Simulation summary

Within r²SCAN+rVV10 with HSE06 band edges, I4/mcm Pt3Ge(112) on P-4m2 Si3Ge(112) [diamond structure (110)] (remark: this method failed a lab check: a barrier's change between two metals on one substrate) is found to have a Schottky barrier height for electrons of 0.37 eV and a Schottky barrier height for holes of 0.45 eV.

Within r²SCAN+rVV10 with HSE06 band edges, P-62m TaN(10-10) on P41212 TeO2(110) (remark: this method failed a lab check: a barrier's change between two metals on one substrate) is found to have a Schottky barrier height for electrons of 1.50 eV and a Schottky barrier height for holes of 2.63 eV.

Within r²SCAN+rVV10 with HSE06 band edges, TiN(001) deposited on ZnO(11−20) is found to have a Schottky barrier height for electrons of -0.49 eV.

tetragonal Sr2Nb5O9(001) on half-Heusler TaRuSb(110) was studied in r²SCAN+rVV10 with HSE06 band edges (remark: this method failed a lab check: a barrier's change between two metals on one substrate), where its Schottky barrier height for electrons equals 0.89 eV and its Schottky barrier height for holes equals 0.36 eV.

413 MAX phase AlTi4N3(0001) on cubic Ba2MgWO6(111) was studied in r²SCAN+rVV10 with HSE06 band edges (remark: this method failed a lab check: a barrier's change between two metals on one substrate), where its Schottky barrier height for electrons equals 0.25 eV and its Schottky barrier height for holes equals 4.04 eV.

Within r²SCAN+rVV10 with HSE06 band edges, cubic ScAs(100) on columbite-type CaNb2O6(100) (remark: this method failed a lab check: a barrier's change between two metals on one substrate) is found to have a Schottky barrier height for electrons of 1.82 eV and a Schottky barrier height for holes of 3.47 eV.

a Mo3Si/InAs(110) Schottky junction was studied in r²SCAN with HSE06 band edges (remark: this method failed a lab check: a barrier's change between two contacts on one III–V crystal; this method failed a lab check: a barrier's change between two nitrides or other such compounds on Si or Ge), where its Schottky barrier height for electrons equals -0.61 eV and its Schottky barrier height for holes equals 0.86 eV.

Within r²SCAN with HSE06 band edges, a CaAl2/InAlAs2(001) Schottky junction (remark: this method failed its lab check) is found to have a Schottky barrier height for electrons of 0.16 eV and a Schottky barrier height for holes of 1.20 eV.